Simulation summary

crystal & symmetry & case & theory & remark & result \\
\hline
Mn$_2$Co$_4$AlGe & P4/mmm & [001] axis strained uniaxially by +3% & r2SCAN & - & ⟨ε$_⊥$⟩ -0.966 % \\
V$_2$Ru & P$\bar{3}$m1 & - & rVV10 & doubtful: it includes the strain energy of another functional's geometry & formation energy -0.3 eV/atom \\
Sn3Zn3SeTe5 & P2/m & - & PBEsol & - & DOS near E$_F$ (about ±0.4 eV) 0.286 states/eV per atom \\
BaVBr$_6$ & R$\bar{3}$ & - & GAM & doubtful: it relaxed to a cell whose proportions differ from the given one's by over 8% & net magnetic moment μ 0.1 Bohr magnetons per atom \\
CsAgZnSe$_2$ & Cmme & in the unit cell of CsAuZnSe$_2$ & r2SCAN & - & electron effective mass 0.28 m_e \\
TaCo4Al5 & P4/mmm & -0.5% biaxial strain in the (001) plane & MACE-MPA-0 (machine-learned potential) & - & E$_{strained}$ − E$_{unstrained}$ 0.571 meV/atom; average in-plane stress (tensile positive) -1.457 GPa \\
Li2PbGeSe4 & I-42m & - & AM05 & - & V/N 24 Å3/atom \\
Zr$_2$SnTiTe$_8$ & C2/m & ε$_{biax}$ = -1.5% in the (001) plane & r²SCAN+D3(BJ) & - & V/N 31 Å3/atom \\
InAl$_4$BAs$_6$ & Cm & - & PBEsol & - & calculated min. direct gap 0.213 eV \\
Li$_8$Cu & I4/mmm & - & r2SCAN & - & formation energy 0.0 eV/atom \\
ordered In$_{0.4}$Ga$_{0.6}$P$_{0.8}$Sb$_{0.2}$ & R3m & - & PET-MAD-S 1.6 (machine-learned potential) & without LO-TO splitting & highest Γ-point phonon frequency 375 cm^-1 \\
ordered Ge$_{0.8125}$Sn$_{0.1875}$ & R3m & - & r2SCAN & - & DOS near E$_F$ (about ±0.4 eV) 0.045 states/eV per atom \\